According to r²SCAN+rVV10, the band of the rock of SiH3 bonded to Ge (mixed with the rock of SiH3 bonded to Si; 2 modes per cell) at the reacting site after the step Si2H6(g) → SiH3* + SiH3* (at two bonded surface atoms (bare Si and bare Ge)) on Si(110) covered with hydrogen except at the reacting site (cell area 1.3 nm²) (remark: not checked against measurements; the product may have lower forms) has an infrared intensity per cell for polarization perpendicular to the surface of 1.4 km/mol. At the r²SCAN+rVV10 level, the band of the bend of OH bonded to Ga (mixed with the bend of OH bonded to two Zn; the higher in wavenumber of 2 such; one mode per cell) at the reacting site before the step O-H* + O-AlMe2* → (O)2AlMe* + CH4 (earlier: AlMe3 monomer binds at O-H and loses Me as CH4) on amorphous InGaZnO4 with 6.9 OH per nm² (1.2 nm² cell) (remark: not checked against measurements; one small patch, and a learned potential made the glass; noisy force constants) shows an infrared intensity per cell for polarization perpendicular to the surface of 3.0 km/mol. At the r²SCAN+rVV10 level, the band of the skeletal bend at O bonded to C and two Ru (mixed with the Ru-C stretch of CH2 bonded to O and Ru; one mode per cell) at the reacting site after the step OMe* → H2C=O* + H* (earlier: OMe is adsorbed alone) on Ru(0001) with no preadsorbed species (cell area 1.0 nm²) (remark: not checked against measurements; the product may have lower forms) shows an infrared intensity per cell for polarization perpendicular to the surface of 4.8 km/mol. According to rev-vdW-DF2, the band of the scissor of CH2 bonded to C and N (mixed with the antisymmetric deformation of CH3 bonded to C; 2 modes per cell) at the reacting site after the step O-SiMe3* + SiH2(NEt2)2 → O-SiH2(NEt2)* + SiMe3(NEt2) (earlier: SiMe3(NMe2) binds at O-H and loses NMe2 as HNMe2) on α-cristobalite SiO2(101) slab bearing 4.9 single silanols (≡Si-OH) per square nanometer of surface (cell area 1.6 nm²) (remark: not checked against measurements; the product may have lower forms) has an infrared intensity per cell for polarization perpendicular to the surface of 0.3 km/mol. At the DFT (PBEsol) level, the band of the rock of NH2 bonded to Si (the higher in wavenumber of 2 such; one mode per cell) at the reacting site after the step N-H* + HfCp(NMe2)3 → N-Hf(C5H5)(NMe2)2* + HNMe2 on β-Si3N4(0001) with 6.0 NH2/nm² and 6.0 NH/nm² (cell area 1.5 nm²) (remark: not checked against measurements; the product may have lower forms) shows an infrared intensity per cell for polarization perpendicular to the surface of 1.9 km/mol. According to r²SCAN+rVV10, the band of the bend of OH bonded to three Mg (mixed with the bend of OH bonded to Hf and three Mg; the 4th highest in wavenumber of 4 such; 6 modes per cell) at the reacting site after the step O-H* + Hf(NMe2)4 → O-Hf(NMe2)3* + HNMe2 on (111) surface of MgO, hydroxylated with 13.1 bridging OH per nm² (cell area 0.9 nm²) (remark: not checked against measurements; the product may have lower forms; less sure, as it couples to atoms that were held) has an infrared intensity per cell for polarization perpendicular to the surface of 27 km/mol. According to rev-vdW-DF2, the band of the antisymmetric deformation of CH3 bonded to C (8 modes per cell) at the reacting site after the step SiH3(NiPr2) → SiH3* + NiPr2* on bare Mo(110) (1.1 nm² cell) (remark: not checked against measurements; the product may have lower forms) has an infrared intensity per cell for polarization perpendicular to the surface of 19 km/mol. At the r²SCAN+rVV10 level, the band of the bend of IrH bonded to 9 Ir (the higher in wavenumber of 2 such; one mode per cell) at the reacting site after the step H2 → H* + H* (H2 dissociates at a bond to H) on bare Ir(111) (1.0 nm² cell) (remark: not checked against measurements; the product may have lower forms) shows an infrared intensity per cell for polarization perpendicular to the surface of 0.0 km/mol. According to DFT (PBEsol), the band of the symmetric Si-C stretch of CH3 bonded to Si (one mode per cell) at the reacting site after the step O-H* + SiMe3(NMe2) → O-SiMe3* + HNMe2 on AlN(10-10), with one OH on each top Al and one H on each top N (0.9 nm² cell) (remark: not checked against measurements; the product may have lower forms) has an infrared intensity per cell for polarization perpendicular to the surface of 0.0 km/mol. At the rev-vdW-DF2 level, the band of the Si-Si stretch of SiH3 bonded to Si (mixed with the motion of the slab's own bonds; 2 modes per cell) at the reacting site after the step Si2H6(g) → SiH3* + SiH3* (at the two atoms of one dimer (bare Si and bare Si)) on otherwise H-terminated Si0.75Ge0.25(001)-(2×1) (cell area 2.4 nm²) (remark: not checked against measurements; the product may have lower forms) shows an infrared intensity per cell for polarization perpendicular to the surface of 0.0 km/mol. According to DFT (PBEsol), the band of the bend of OH bonded to Mo and two Zr (the lower in wavenumber of 2 such; one mode per cell) at the reacting site after the step O-H* + MoO2Cl2 → O-MoO2Cl* + HCl on hydroxylated (001) surface of monoclinic ZrO2 with 7.5 bridging OH groups per nm² (cell area 1.1 nm²) (remark: not checked against measurements; the product may have lower forms; less sure, as it couples to atoms that were held) has an infrared intensity per cell for polarization perpendicular to the surface of 11 km/mol. At the r²SCAN+rVV10 level, the band of the antisymmetric Ta-N stretch of NH bonded to three Ta (the lower in wavenumber of 2 such; 17 modes per cell) on θ-TaN(0001), with a full layer of NH in the places of the next N (cell area 0.9 nm²) (remark: not checked against measurements; an idealized termination; less sure, as it couples to atoms that were held) shows an infrared intensity per cell for polarization perpendicular to the surface of 0.0 km/mol. At the DFT (PBEsol) level, the band of the bend of OH bonded to two Hf (the higher in wavenumber of 2 such; 2 modes per cell) at the reacting site before the step O-H* + MoOCl4 → O-MoOCl3* + HCl on hydroxylated monoclinic HfO2(-111), with 2.3 terminal OH and 2.3 bridging OH per nm² (1.3 nm² cell) (remark: not checked against measurements; other bonds also changed, which the equation doesn't show) shows an infrared intensity per cell for polarization perpendicular to the surface of 0.7 km/mol. According to rev-vdW-DF2, the band of the Hf-O stretch of OH bonded to Hf and La (one mode per cell) at the reacting site after the step O-HfCl3* + H2O → O-HfCl2(OH)* + HCl (earlier: HfCl4 binds at O-H and loses Cl as HCl) on hydroxylated hexagonal La2O3(0001), with 10.0 OH per nm² (1.2 nm² cell) (remark: not checked against measurements; one of several forms of this termination; the product may have lower forms; less sure, as it couples to atoms that were held) has an infrared intensity per cell for polarization perpendicular to the surface of 8.1 km/mol. According to DFT (PBEsol), the band of the Ge-H stretch of GeH bonded to Ge and two Si (one mode per cell) at the reacting site before the step O-H* + Hf(NMe2)4 → O-Hf(NMe2)3* + HNMe2 on Si0.5Ge0.5(100) in which the dimer Si carries OH and the dimer Ge carries H, alternating sides along the row (cell area 1.2 nm²) (remark: not checked against measurements; one random arrangement of the alloy; rough, from few k-points) has a total in-plane IR intensity per cell (both components added) of 60 km/mol. According to DFT (PBEsol), the band of the torsion of SH bonded to Ge (one mode per cell) at the reacting site after the step S-H* + Hf(NMe2)4 → S-Hf(NMe2)3* + HNMe2 on Ge(100)-(2×1), with one SH and one H on each dimer, and every SH on the same side of the row (1.3 nm² cell) (remark: not checked against measurements; the product may have lower forms; rough, from few k-points) has a total in-plane IR intensity per cell (both components added) of 19 km/mol. At the rev-vdW-DF2 level, the band of the symmetric C-H stretch of CH3 bonded to Si (3 modes per cell) at the reacting site after the step SiMe3(NMe2) → SiMe3* + NMe2* on W(110), with half a layer of O in threefold hollows (2×1) (1.1 nm² cell) (remark: not checked against measurements; the product may have lower forms) shows an infrared intensity per cell for polarization perpendicular to the surface of 7.5 km/mol.